Relaxed structures from a DFT study of Ga on Si's site near the interface of Si3N4 on the polar faces of GaN

They can include metastable forms and reference structures, such as a clean host or a free molecule. Learned potentials proposed many of the starting structures, and made any amorphous part.

A periodic cell (Ga76H21N146Si49, net moment 1 μB), relaxed in r2SCAN:
292
Lattice="11.4786 0 0 -0.4415 11.4701 0 -0.2932 -0.2245 23.9293" pbc="T T T"
H 7.204 10.31 0.04
N 10.162 1.239 0.453
N 0.038 6.634 0.552
N 9.185 4.407 0.692
N 1.684 0.439 0.841
N 6.992 1.97 0.801
N 3.838 2.722 0.844
N 0.764 3.571 0.842
N 6.133 4.985 0.768
N 2.167 8.863 0.83
N 10.537 9.64 0.782
N 4.292 11.104 0.8
N 3.059 5.783 0.865
N 8.303 7.359 0.931
N 5.264 8.086 0.895
N 7.411 10.411 1.023
Ga 8.737 2.502 1.253
Ga 10.135 7.844 1.346
Ga 9.229 10.976 1.313
Ga 0.402 1.684 1.362
Ga 5.691 3.177 1.409
Ga 10.952 4.879 1.421
Ga 4.753 6.267 1.411
Ga 1.787 7.036 1.367
Ga 0.84 10.188 1.381
Ga 6.523 0.281 1.456
Ga 3.366 0.911 1.461
Ga 2.583 4.093 1.466
Ga 7.846 5.564 1.461
Ga 3.915 9.344 1.494
Ga 6.997 8.618 1.561
N 0.355 1.743 3.338
N 8.795 2.505 3.27
N 10.967 4.834 3.34
N 10.106 7.848 3.308
N 9.218 10.939 3.294
N 6.53 0.2 3.406
N 3.47 0.952 3.409
N 5.652 3.262 3.369
N 2.569 4.005 3.408
N 7.874 5.551 3.38
N 4.814 6.319 3.382
N 1.693 7.092 3.351
N 3.908 9.366 3.413
N 0.814 10.125 3.357
N 7.001 8.614 3.464
Ga 1.678 0.451 3.986
Ga 10.09 1.237 3.987
Ga 7.011 1.999 3.958
Ga 3.899 2.737 4.026
Ga 0.803 3.51 3.995
Ga 9.21 4.268 3.978
Ga 6.101 5.032 4.016
Ga 3.024 5.809 3.979
Ga -0.052 6.604 4.012
Ga 8.351 7.336 4.012
Ga 2.12 8.864 4.017
Ga 10.529 9.648 3.969
Ga 7.454 10.429 4.002
Ga 5.227 8.084 4.055
Ga 4.34 11.159 4.055
N 7.006 1.985 5.928
N 0.809 3.507 5.95
N 9.215 4.272 5.928
N 3.021 5.802 5.944
N 10.527 9.646 5.929
N 1.685 0.454 5.958
N 10.092 1.22 5.95
N 3.9 2.74 5.976
N 6.113 5.031 5.958
N -0.066 6.581 5.958
N 8.343 7.343 5.952
N 5.224 8.093 5.988
N 2.128 8.874 5.965
N 7.452 10.413 5.954
N 4.34 11.158 5.997
Ga 6.558 0.206 6.593
Ga 3.443 0.963 6.616
Ga 0.377 1.728 6.617
Ga 8.763 2.489 6.577
Ga 5.672 3.241 6.584
Ga 2.575 4.021 6.593
Ga 10.98 4.785 6.581
Ga 7.884 5.55 6.553
Ga 4.782 6.298 6.594
Ga 1.712 7.084 6.586
Ga 10.103 7.876 6.592
Ga 7.002 8.623 6.569
Ga 3.892 9.368 6.606
Ga 0.806 10.148 6.614
Ga 9.214 10.908 6.603
N 8.76 2.489 8.528
N 5.664 3.23 8.535
N 10.995 4.783 8.531
N 7.881 5.559 8.489
N 4.786 6.283 8.541
N 1.72 7.083 8.527
N 10.11 7.899 8.54
N 6.995 8.622 8.511
N 3.889 9.351 8.544
N 6.545 0.188 8.555
N 3.442 0.961 8.572
N 0.386 1.722 8.59
N 2.577 4.011 8.554
N 0.814 10.142 8.583
N 9.211 10.903 8.563
Ga 9.207 4.293 9.111
Ga 6.13 5.011 9.139
Ga -0.052 6.593 9.122
Ga 8.334 7.35 9.106
Ga 5.233 8.079 9.132
Ga 10.085 1.219 9.188
Ga 6.995 1.974 9.173
Ga 3.896 2.742 9.206
Ga 0.831 3.506 9.231
Ga 3.011 5.792 9.188
Ga 2.131 8.854 9.214
Ga 7.442 10.389 9.182
Ga 4.315 11.135 9.168
Ga 1.702 0.434 9.275
Ga 10.543 9.674 9.275
N 9.206 4.327 11.031
N -0.05 6.621 11.038
N 8.346 7.369 11.016
N 10.064 1.231 11.128
N 6.996 1.959 11.139
N 6.145 4.974 11.088
N 3.005 5.785 11.142
N 5.243 8.038 11.067
N 4.272 11.085 11.102
N 3.898 2.744 11.169
N 0.832 3.516 11.234
N 2.14 8.825 11.171
N 7.424 10.384 11.151
N 1.708 0.415 11.254
N 10.549 9.734 11.303
Ga 10.962 4.86 11.638
Ga 6.473 0.154 11.693
Ga 8.778 2.556 11.684
Ga 7.88 5.611 11.688
Ga 4.804 6.24 11.677
Ga 10.098 7.882 11.707
Ga 7 8.572 11.703
Ga 3.927 9.274 11.745
Ga 0.348 1.699 11.848
Ga 5.673 3.211 11.75
Ga 1.676 7.044 11.804
Ga 3.479 0.944 11.859
Ga 2.609 4.032 11.893
Ga 9.122 10.989 11.863
Ga 0.917 10.092 12.002
H 3.682 1.104 13.432
H 0.217 1.535 13.389
N 6.104 0.042 13.52
N 8.961 2.936 13.533
N 10.801 5.181 13.57
N 8.082 5.744 13.591
N 4.991 6.079 13.569
N 10.022 7.783 13.588
N 6.986 8.24 13.582
N 1.427 7.087 13.732
N 4.042 8.674 13.72
N 2.981 4.238 13.829
N 9.02 -0.012 13.927
N 5.583 3.131 13.868
H -0.016 4.51 13.986
N 1.533 9.788 13.96
H 6.563 3.372 14.067
Si 9.155 4.557 14.062
Si 8.423 7.381 14.136
H 4.262 9.598 14.125
Si 5.48 7.597 14.186
Si -0.206 6.812 14.26
Si 4.612 4.641 14.372
H 0.464 2.671 14.466
Si 2.376 8.326 14.484
H 9.308 10.952 14.481
Si 5.631 1.34 14.575
Si 6.944 11.179 14.607
Si 8.846 1.708 14.7
N 0.549 3.418 15.161
N 7.267 1.396 15.272
Si 2.148 3.946 15.313
Si 0.879 10.589 15.255
N 1.513 0.804 15.494
N 9.204 4.335 15.735
N 10.658 10.646 15.683
N 8.584 7.712 15.803
N 4.642 0.502 15.885
N 10.1 1.845 15.904
N 3.321 2.777 15.879
N 5.585 7.543 15.858
N 6.492 10.21 15.874
N -0.324 6.767 16.017
N 4.749 4.806 16.099
Si 10.604 3.471 16.183
N 2.765 8.048 16.18
Si -0.114 0.802 16.286
Si 3.013 1.171 16.255
H 9.019 5.138 16.322
N 1.987 5.27 16.424
Ga 7.08 8.518 16.458
Si 9.844 7.543 16.887
Si 4.358 7.93 16.881
N 1.281 10.049 16.904
Si 5.266 10.861 16.9
Si 4.572 3.332 17.002
H 6.442 2.04 17.074
Si 3.489 5.398 17.223
Si 0.522 5.754 17.174
Si -0.375 10.194 17.305
N 4.229 9.586 17.513
N 11.088 4.206 17.621
Si 2.499 9.174 17.606
N 5.711 2.337 17.726
N 2.595 1.361 17.911
H 6.824 6.059 17.87
N 10.31 8.9 17.941
N -0.148 0.319 18.008
N 9.425 6.423 18.112
N 4.071 6.709 18.117
N 6.857 0.097 18.188
N 3.518 3.986 18.197
H 1.98 0.646 18.276
N 7.142 8.745 18.291
N 0.619 6.743 18.608
H 8.739 2.143 18.681
Si 7.943 6.012 18.821
Si 2.677 2.723 18.948
Si 7.369 10.334 18.926
N 9.649 2.208 19.131
Si 10.065 3.891 19.061
Si 5.933 1.25 19.169
N 8.363 4.43 19.345
N 2.114 8.851 19.343
Si 10.36 0.683 19.433
Si 10.579 6.512 19.396
N 8.986 10.673 19.526
Si 10.107 9.29 19.644
Si 4.291 6.293 19.846
Si 6.526 8.131 19.787
N 4.984 -0.069 19.974
N 1.305 3.027 19.967
Si 1.619 7.268 19.953
N 3.817 2.297 20.129
N 10.94 4.972 20.09
N 5.431 4.899 20.169
N 2.578 5.855 20.281
N 7.505 6.837 20.308
N 9.906 7.771 20.34
N 4.904 7.922 20.32
N 6.408 2.473 20.371
Si 7.123 4.041 20.442
N 6.629 9.777 20.387
N 2.146 0.324 20.502
Si 1.134 4.653 20.623
N -0.023 9.887 20.597
Si 1.72 10.066 20.587
Si 3.778 0.737 20.808
Si 4.904 3.364 20.761
Si 4.793 9.738 20.842
N 10.993 0.939 21.147
Si 1.133 1.597 21.061
H -0.388 10.692 21.121
Si 8.706 7.372 21.499
H 0.176 8.232 21.529
N 0.716 7.367 21.573
N 3.134 9.886 21.693
Si 7.264 10.101 21.965
N 8.367 0.293 22.174
N 7.369 4.296 22.184
N 0.786 4.83 22.333
N 4.523 3.637 22.419
N 9.56 6.024 22.38
N 8.217 8.748 22.354
H 7.569 0.836 22.529
N 4.075 0.943 22.485
Si 9.809 1.263 22.511
N 1.678 2.303 22.542
N 10.127 3.037 22.53
N 5.524 10.146 22.459
H 5.502 6.12 22.567
Si -0.152 6.237 22.66
Si 8.974 4.397 22.845
Si 5.793 4.723 22.947
Si 0.384 3.354 23.049
Si 4.042 10.834 22.981
Si 3.429 2.411 23.053
H 1.935 8.635 23.737
H 10.166 9.396 23.69
H 5.01 7.921 23.804
H 7.953 7.296 23.85

A periodic cell (Ga76H21N146Si49, charge +1), relaxed in r2SCAN:
292
Lattice="11.4786 0 0 -0.4415 11.4701 0 -0.2932 -0.2245 23.9293" pbc="T T T"
H 7.308 10.242 0.013
N 10.176 1.196 0.44
N 0.061 6.596 0.564
N 9.209 4.376 0.707
N 4.303 11.114 0.702
N 1.696 0.395 0.812
N 7.017 1.94 0.76
N 3.875 2.643 0.789
N 0.795 3.519 0.828
N 6.142 4.959 0.823
N 2.185 8.831 0.822
N 10.553 9.601 0.778
N 3.084 5.748 0.855
N 8.319 7.327 0.927
N 5.281 8.059 0.907
N 7.446 10.374 1.002
Ga 8.757 2.471 1.265
Ga 9.256 10.941 1.332
Ga 6.562 0.25 1.438
Ga 0.42 1.639 1.366
Ga 5.713 3.128 1.42
Ga 2.62 4.048 1.445
Ga 10.986 4.835 1.432
Ga 1.813 6.999 1.384
Ga 10.154 7.808 1.359
Ga 0.854 10.152 1.393
Ga 3.369 0.873 1.459
Ga 7.873 5.535 1.491
Ga 4.758 6.248 1.458
Ga 3.936 9.342 1.457
Ga 7.019 8.591 1.572
N 0.371 1.713 3.332
N 8.808 2.48 3.267
N 10.989 4.805 3.342
N 10.119 7.825 3.31
N 9.236 10.917 3.299
N 6.545 0.176 3.381
N 3.484 0.925 3.395
N 5.669 3.231 3.366
N 2.594 3.973 3.386
N 7.893 5.528 3.397
N 4.827 6.3 3.405
N 1.712 7.069 3.353
N 3.925 9.358 3.378
N 0.828 10.102 3.357
N 7.017 8.594 3.466
Ga 1.695 0.426 4.001
Ga 10.106 1.215 4.001
Ga 7.026 1.971 3.973
Ga 3.916 2.708 4.035
Ga 0.827 3.482 3.997
Ga 9.229 4.242 3.993
Ga 6.115 5.005 4.03
Ga 3.036 5.778 3.993
Ga -0.036 6.581 4.018
Ga 8.365 7.317 4.03
Ga 2.142 8.847 4.018
Ga 10.545 9.626 3.984
Ga 7.469 10.41 4.012
Ga 5.238 8.076 4.06
Ga 4.358 11.14 4.056
N 7.016 1.968 5.932
N 0.823 3.491 5.946
N 9.224 4.254 5.935
N 3.029 5.786 5.946
N 10.537 9.636 5.936
N 1.7 0.443 5.963
N 10.102 1.209 5.958
N 3.913 2.723 5.979
N 6.122 5.012 5.964
N -0.058 6.569 5.956
N 8.35 7.333 5.96
N 5.232 8.089 5.988
N 2.143 8.867 5.962
N 7.461 10.405 5.956
N 4.354 11.148 5.994
Ga 6.567 0.194 6.616
Ga 3.458 0.948 6.637
Ga 0.389 1.716 6.629
Ga 8.768 2.474 6.598
Ga 5.684 3.223 6.604
Ga 2.588 4.004 6.604
Ga 10.992 4.772 6.585
Ga 7.893 5.539 6.564
Ga 4.793 6.289 6.596
Ga 1.722 7.075 6.586
Ga 10.111 7.866 6.603
Ga 7.011 8.618 6.582
Ga 3.903 9.365 6.624
Ga 0.817 10.138 6.626
Ga 9.221 10.897 6.62
N 8.753 2.481 8.547
N 10.999 4.781 8.528
N 7.884 5.56 8.494
N 4.796 6.286 8.537
N 1.722 7.087 8.52
N 10.113 7.901 8.545
N 7.001 8.63 8.519
N 6.548 0.185 8.573
N 3.456 0.953 8.592
N 0.394 1.717 8.598
N 5.674 3.218 8.551
N 2.585 4.007 8.556
N 3.896 9.362 8.562
N 0.817 10.147 8.592
N 9.209 10.902 8.576
Ga 9.209 4.291 9.115
Ga 6.132 5.006 9.146
Ga -0.049 6.594 9.123
Ga 8.335 7.353 9.116
Ga 5.241 8.083 9.138
Ga 10.089 1.219 9.202
Ga 6.991 1.958 9.226
Ga 3.904 2.741 9.227
Ga 0.835 3.507 9.234
Ga 3.017 5.798 9.18
Ga 2.133 8.856 9.219
Ga 7.44 10.395 9.216
Ga 4.333 11.139 9.216
Ga 1.713 0.437 9.294
Ga 10.545 9.678 9.287
N 9.198 4.333 11.029
N -0.056 6.632 11.035
N 8.342 7.384 11.025
N 10.064 1.243 11.139
N 6.137 4.975 11.086
N 3.007 5.807 11.116
N 5.251 8.063 11.068
N 6.982 1.931 11.206
N 3.895 2.752 11.184
N 0.824 3.527 11.223
N 2.133 8.839 11.17
N 7.418 10.401 11.188
N 4.293 11.098 11.168
N 1.726 0.433 11.286
N 10.546 9.752 11.314
Ga 10.956 4.869 11.631
Ga 8.77 2.564 11.691
Ga 7.868 5.618 11.678
Ga 4.804 6.264 11.662
Ga 10.097 7.896 11.712
Ga 7.004 8.588 11.725
Ga 3.917 9.276 11.747
Ga 6.477 0.128 11.849
Ga 5.67 3.219 11.796
Ga 1.676 7.05 11.795
Ga 3.497 0.969 11.879
Ga 0.348 1.718 11.853
Ga 2.595 4.062 11.888
Ga 9.114 11.009 11.885
Ga 0.913 10.105 12.009
H 0.204 1.538 13.391
H 3.864 1.128 13.501
N 8.935 2.977 13.53
N 5.008 6.154 13.544
N 10.793 5.201 13.559
N 8.068 5.774 13.572
N 10.014 7.81 13.597
N 6.992 8.313 13.624
N 6.083 -0.098 13.721
N 1.406 7.13 13.713
N 4.016 8.714 13.714
N 2.927 4.314 13.756
N 5.546 3.172 13.867
N 8.977 0.065 13.951
H -0.028 4.526 13.978
Si 9.141 4.594 14.047
N 1.526 9.83 13.969
H 6.516 3.403 14.11
Si 8.415 7.395 14.126
H 4.237 9.649 14.096
Si -0.209 6.828 14.24
Si 5.464 7.662 14.176
Si 4.537 4.711 14.278
H 0.425 2.671 14.433
Si 2.357 8.351 14.458
H 9.288 11.049 14.488
Si 5.519 1.289 14.656
Si 8.788 1.771 14.701
Si 6.983 11.243 14.808
N 0.536 3.409 15.135
Si 2.152 3.939 15.216
N 7.202 1.471 15.32
Si 0.844 10.606 15.259
N 1.454 0.819 15.523
N 9.204 4.363 15.719
N 10.611 10.656 15.662
N 3.352 2.769 15.795
N 8.566 7.629 15.806
N 10.05 1.864 15.9
N 5.545 7.757 15.856
N 4.668 4.933 16
N -0.322 6.757 16.004
N 4.545 0.484 16.105
Si 10.59 3.472 16.152
N 2.736 8.048 16.167
Si -0.179 0.812 16.264
Si 2.933 1.237 16.283
H 9.017 5.163 16.306
N 7.08 10.396 16.281
N 1.942 5.245 16.381
Ga 7.118 8.515 16.468
Si 4.544 3.446 16.836
H 6.574 2.217 16.949
Si 9.848 7.515 16.857
Si 4.316 8 16.907
N 1.202 10.034 16.915
Si 3.44 5.468 17.138
Si 0.499 5.711 17.145
Si -0.457 10.196 17.275
N 6.526 11.025 17.529
N 5.844 2.629 17.561
N 11.07 4.15 17.621
Si 2.355 9.075 17.593
Si 4.766 11.071 17.554
N 4.057 9.531 17.707
H 6.815 5.969 17.838
N 2.459 1.468 17.91
N 10.265 8.885 17.925
N -0.224 0.314 18.002
N 3.551 4.064 18.134
N 9.447 6.387 18.079
N 4.03 6.733 18.109
H 1.773 0.812 18.259
N 7.213 8.498 18.348
N 0.607 6.699 18.588
Si 7.965 5.994 18.75
Si 7.346 10.153 18.82
Si 2.675 2.833 18.873
Si 10.034 3.85 19.041
Si 5.616 1.962 19.104
N 5.074 0.32 19.197
N 9.584 2.179 19.178
N 2.025 8.776 19.338
Si 10.3 0.643 19.42
N 8.37 4.445 19.368
Si 10.576 6.451 19.37
H 8.627 2.198 19.523
N 8.909 10.607 19.529
Si 10.092 9.245 19.625
Si 4.207 6.214 19.795
Si 6.534 7.996 19.814
N 3.988 2.374 19.949
N 1.398 3.026 20.005
Si 1.564 7.217 19.959
N 10.939 4.923 20.082
N 5.385 4.975 20.203
N 2.537 5.815 20.284
N 7.512 6.699 20.334
N 9.921 7.72 20.317
N 6.451 9.767 20.3
N 2.229 0.312 20.391
N 6.431 2.68 20.408
N 4.914 7.732 20.404
Si 3.911 0.676 20.521
Si 7.107 4.291 20.5
Si 1.694 10.057 20.47
Si 1.12 4.628 20.633
N -0.033 9.885 20.573
Si 4.897 3.486 20.849
Si 1.172 1.556 21.017
N 11.023 0.888 21.135
Si 4.822 9.299 21.068
H -0.4 10.685 21.108
Si 8.737 7.309 21.478
N 3.264 9.966 21.476
N 0.723 7.342 21.599
H 0.169 8.197 21.551
Si 7.284 10.098 21.861
N 8.364 0.276 22.137
N 4.232 0.956 22.234
N 7.355 4.378 22.249
N 8.188 8.725 22.219
N 0.797 4.786 22.34
N 9.584 5.998 22.391
Si 9.833 1.228 22.516
N 1.72 2.229 22.516
N 10.134 3.001 22.524
N 4.484 3.671 22.464
N 5.564 10.017 22.495
H 7.595 0.798 22.579
H 5.45 6.126 22.633
Si -0.132 6.198 22.688
Si 8.986 4.378 22.874
Si 4.134 10.891 22.898
Si 3.464 2.345 23.001
Si 0.409 3.298 23.042
Si 5.784 4.746 23.029
H 1.906 8.58 23.729
H 10.206 9.374 23.686
H 7.963 7.221 23.844
H 5.048 7.852 23.819

A periodic cell (Ga76H21N146Si49, charge -1), relaxed in r2SCAN:
292
Lattice="11.4786 0 0 -0.4415 11.4701 0 -0.2932 -0.2245 23.9293" pbc="T T T"
H 7.206 10.313 0.036
N 10.162 1.236 0.454
N 0.037 6.631 0.552
N 9.185 4.405 0.691
N 1.683 0.437 0.844
N 6.993 1.968 0.803
N 3.838 2.72 0.842
N 0.764 3.569 0.841
N 6.133 4.984 0.765
N 2.167 8.861 0.828
N 10.537 9.638 0.78
N 4.294 11.1 0.799
N 3.059 5.781 0.866
N 8.303 7.358 0.928
N 5.264 8.084 0.891
N 7.412 10.409 1.021
Ga 8.739 2.501 1.25
Ga 10.135 7.841 1.343
Ga 9.23 10.976 1.311
Ga 0.402 1.683 1.36
Ga 5.691 3.176 1.404
Ga 10.952 4.878 1.418
Ga 4.755 6.265 1.406
Ga 1.785 7.034 1.363
Ga 0.84 10.186 1.379
Ga 6.522 0.279 1.452
Ga 3.369 0.909 1.456
Ga 2.583 4.09 1.462
Ga 7.846 5.562 1.456
Ga 3.916 9.342 1.492
Ga 6.998 8.617 1.556
N 0.355 1.742 3.337
N 8.796 2.505 3.268
N 10.968 4.833 3.338
N 1.693 7.092 3.348
N 10.106 7.848 3.306
N 9.219 10.938 3.292
N 6.53 0.199 3.404
N 3.471 0.951 3.406
N 5.653 3.262 3.366
N 2.57 4.005 3.404
N 7.875 5.551 3.377
N 4.816 6.319 3.378
N 3.908 9.365 3.41
N 0.813 10.124 3.355
N 7.001 8.613 3.46
Ga 1.679 0.451 3.985
Ga 10.09 1.236 3.988
Ga 7.011 1.998 3.957
Ga 3.9 2.736 4.024
Ga 0.803 3.51 3.994
Ga 9.211 4.268 3.977
Ga 6.102 5.031 4.014
Ga 3.025 5.808 3.977
Ga -0.052 6.604 4.011
Ga 8.352 7.336 4.011
Ga 2.12 8.864 4.017
Ga 10.529 9.648 3.97
Ga 7.455 10.429 4.002
Ga 5.228 8.084 4.053
Ga 4.341 11.159 4.054
N 10.092 1.22 5.949
N 7.007 1.986 5.925
N 0.81 3.508 5.946
N 9.216 4.272 5.925
N 3.022 5.804 5.939
N 8.343 7.344 5.949
N 10.527 9.647 5.928
N 1.686 0.455 5.955
N 3.901 2.741 5.971
N 6.114 5.032 5.953
N -0.066 6.582 5.954
N 5.226 8.095 5.984
N 2.129 8.875 5.962
N 7.453 10.414 5.952
N 4.341 11.159 5.995
Ga 6.559 0.207 6.596
Ga 3.444 0.964 6.618
Ga 0.378 1.73 6.619
Ga 8.763 2.49 6.579
Ga 5.672 3.242 6.585
Ga 2.576 4.022 6.594
Ga 10.981 4.787 6.582
Ga 7.885 5.551 6.555
Ga 4.784 6.299 6.594
Ga 1.713 7.085 6.586
Ga 10.104 7.877 6.595
Ga 7.003 8.625 6.572
Ga 3.893 9.37 6.608
Ga 0.807 10.149 6.617
Ga 9.214 10.909 6.607
N 8.76 2.492 8.526
N 5.665 3.232 8.53
N 2.578 4.014 8.548
N 10.996 4.785 8.528
N 7.883 5.561 8.486
N 4.789 6.286 8.535
N 1.721 7.087 8.523
N 10.112 7.902 8.539
N 6.996 8.626 8.51
N 3.89 9.354 8.542
N 6.546 0.191 8.554
N 3.443 0.964 8.568
N 0.387 1.724 8.587
N 0.814 10.144 8.582
N 9.211 10.904 8.563
Ga 9.21 4.296 9.116
Ga 6.13 5.012 9.144
Ga -0.05 6.596 9.127
Ga 8.335 7.352 9.111
Ga 5.234 8.081 9.138
Ga 10.085 1.222 9.192
Ga 6.993 1.978 9.18
Ga 3.897 2.747 9.214
Ga 0.835 3.509 9.237
Ga 3.013 5.796 9.191
Ga 2.133 8.857 9.22
Ga 7.441 10.393 9.191
Ga 4.315 11.138 9.174
Ga 1.704 0.437 9.278
Ga 10.544 9.677 9.284
N 9.209 4.331 11.031
N -0.047 6.623 11.037
N 8.349 7.372 11.016
N 10.062 1.232 11.127
N 6.996 1.964 11.139
N 6.147 4.976 11.083
N 3.005 5.792 11.129
N 5.245 8.044 11.065
N 4.271 11.09 11.102
N 1.709 0.418 11.248
N 3.896 2.751 11.162
N 0.832 3.517 11.228
N 2.143 8.83 11.171
N 7.421 10.389 11.155
N 10.549 9.738 11.307
Ga 10.968 4.861 11.645
Ga 6.469 0.163 11.707
Ga 8.778 2.56 11.688
Ga 7.877 5.613 11.695
Ga 4.801 6.242 11.685
Ga 10.102 7.883 11.714
Ga 7.001 8.573 11.712
Ga 0.351 1.703 11.847
Ga 5.667 3.216 11.769
Ga 1.683 7.045 11.811
Ga 3.93 9.278 11.756
Ga 3.477 0.956 11.863
Ga 2.606 4.046 11.925
Ga 9.118 10.994 11.876
Ga 0.924 10.096 12.013
H 3.664 1.103 13.433
H 0.22 1.513 13.383
N 6.089 0.056 13.528
N 8.975 2.937 13.533
N 10.818 5.18 13.573
N 8.099 5.743 13.589
N 5.01 6.079 13.561
N 10.027 7.786 13.591
N 6.995 8.238 13.583
N 1.422 7.114 13.727
N 4.049 8.677 13.72
N 2.948 4.264 13.799
N 9.007 -0.005 13.93
N 5.57 3.138 13.85
H 0.004 4.511 13.995
N 1.546 9.807 13.961
H 6.54 3.39 14.075
Si 9.17 4.557 14.062
Si 8.429 7.38 14.136
H 4.274 9.598 14.131
Si 5.489 7.584 14.187
Si 4.557 4.648 14.349
Si -0.194 6.817 14.26
H 0.457 2.649 14.469
Si 2.381 8.333 14.483
H 9.29 10.957 14.487
Si 5.601 1.355 14.591
Si 6.928 11.195 14.617
Si 8.835 1.717 14.708
N 0.557 3.395 15.161
N 7.254 1.414 15.274
Si 2.182 3.896 15.274
Si 0.883 10.594 15.26
N 1.506 0.803 15.509
N 9.218 4.33 15.733
N 10.658 10.638 15.685
N 8.587 7.707 15.804
N 4.64 0.467 15.903
N 10.093 1.837 15.911
N 3.363 2.725 15.85
N 5.589 7.542 15.857
N 6.502 10.216 15.879
N -0.32 6.76 16.017
N 4.725 4.798 16.085
Si 10.618 3.459 16.179
N 2.765 8.046 16.177
Si -0.115 0.797 16.289
Si 3.011 1.166 16.281
H 9.031 5.129 16.324
N 1.985 5.233 16.41
Ga 7.08 8.523 16.448
Si 9.848 7.535 16.885
Si 4.359 7.916 16.876
N 1.284 10.043 16.908
Si 5.265 10.846 16.899
Si 4.545 3.312 16.981
H 6.429 2.034 17.073
Si 3.482 5.376 17.21
Si 0.536 5.734 17.162
Si -0.373 10.186 17.304
N 4.239 9.566 17.528
N 11.085 4.194 17.623
Si 2.507 9.167 17.6
N 5.703 2.336 17.728
N 2.59 1.344 17.935
H 6.821 6.055 17.87
N 10.314 8.891 17.943
N -0.159 0.307 18.011
N 9.424 6.416 18.109
N 4.06 6.694 18.111
N 6.864 0.094 18.194
N 3.518 3.982 18.207
H 2.043 0.603 18.346
N 7.149 8.739 18.288
N 0.624 6.728 18.604
H 8.745 2.131 18.666
Si 7.943 6.007 18.818
Si 2.676 2.722 18.943
Si 7.37 10.329 18.924
N 9.643 2.2 19.14
Si 10.064 3.883 19.058
Si 5.936 1.247 19.157
N 8.36 4.425 19.345
N 2.112 8.844 19.346
Si 10.357 0.673 19.431
Si 10.582 6.502 19.387
N 8.985 10.662 19.537
Si 10.109 9.282 19.643
Si 4.286 6.282 19.832
Si 6.524 8.123 19.779
Si 1.621 7.26 19.948
N 4.981 -0.071 19.977
N 1.298 3.02 19.97
N 10.935 4.966 20.092
N 3.796 2.3 20.15
N 5.433 4.896 20.18
N 2.576 5.85 20.291
N 7.504 6.833 20.306
N 9.911 7.76 20.337
N 4.903 7.913 20.314
N 6.4 2.468 20.373
Si 7.116 4.036 20.437
N 6.626 9.768 20.385
N 2.144 0.311 20.522
Si 1.133 4.647 20.619
N -0.024 9.879 20.603
Si 1.72 10.055 20.592
Si 3.777 0.736 20.809
Si 4.898 3.361 20.757
Si 4.792 9.731 20.835
Si 1.133 1.593 21.059
H -0.388 10.686 21.122
N 10.992 0.933 21.151
Si 8.706 7.366 21.491
H 0.173 8.226 21.529
N 0.716 7.364 21.578
N 3.136 9.871 21.699
Si 7.265 10.092 21.959
N 8.367 0.286 22.176
N 7.37 4.29 22.183
N 0.784 4.826 22.333
N 4.524 3.633 22.421
N 9.558 6.02 22.382
N 8.22 8.742 22.353
H 7.567 0.831 22.521
N 4.075 0.936 22.489
Si 9.81 1.258 22.504
N 1.677 2.298 22.546
N 10.125 3.032 22.532
N 5.526 10.138 22.459
H 5.507 6.121 22.57
Si -0.153 6.234 22.654
Si 8.974 4.393 22.841
Si 5.794 4.72 22.939
Si 3.43 2.407 23.047
Si 0.384 3.35 23.047
Si 4.043 10.825 22.976
H 1.935 8.633 23.735
H 10.163 9.393 23.688
H 7.956 7.297 23.847
H 5.01 7.921 23.801
